{"compound": "Hf3S5Te", "space_group": "P31m", "method": "HSE06+D3", "volume [Å³/atom]": 25}
{"compound": "MoVS2Se2", "space_group": "Cm, No. 8", "method": "rev-vdW-DF2", "volume [Å³/atom]": 19}